DFT results

PBEsol on HSE06 geometries gives a pair made of a silicon substitutional on germanium and a vacancy on the germanium sublattice in rutile germania in P4_2/mnm (charge -3, spin 1/2, about C1 symmetry, nucleus: Ge with 6 O at 1.86 to 1.91 Å, 4.37 Å from the atom with the most spin) (remark: the isotropic part lacks core polarization) an isotropic ⁷³Ge hyperfine coupling a of 1.04 MHz and an axial ⁷³Ge hyperfine coupling b (A∥ = a + 2b) of -0.02 MHz. PBEsol on HSE06 geometries predicts that a nitrogen-vacancy complex in germanium (at the measured lattice, charge -2, spin 1/2, about Cs symmetry, nucleus: Ge with 4 Ge at 2.45 to 2.47 Å, 4.32 Å from the atom with the most spin, mean of 2 alike) (remark: probably depends on the cell's size; sensitive to the k-mesh; the isotropic part lacks core polarization) has an isotropic ⁷³Ge hyperfine coupling a of -4.11 MHz and an axial ⁷³Ge hyperfine coupling b (A∥ = a + 2b) of -0.90 MHz. HSE06 hybrid DFT predicts that a pair made of a tin substitutional on germanium and a vacancy on the silicon sublattice in zinc blende SiGe (an ordered alloy, charge 0, spin 1, about C3v symmetry, nucleus: Ge with 4 Si at 2.39 to 2.41 Å, 4.01 Å from the atom with the most spin, mean of 6 alike) (remark: the ground state is unsure; probably depends on the cell's size; the isotropic part lacks core polarization) has an isotropic ⁷³Ge hyperfine coupling a of -2.40 MHz and an axial ⁷³Ge hyperfine coupling b (A∥ = a + 2b) of -0.94 MHz. HSE06 hybrid DFT predicts that a pair made of a germanium substitutional on aluminum and a germanium substitutional on aluminum in alpha-aluminum oxide in R-3c (charge +1, spin 1/2, about C3 symmetry, nucleus: Ge with 3 O at 1.89 Å, part of the defect and with the most spin) (remark: this charge is never the stable one; the isotropic part lacks core polarization) has an isotropic ⁷³Ge hyperfine coupling a of -1560 MHz and an axial ⁷³Ge hyperfine coupling b (A∥ = a + 2b) of -3.91 MHz.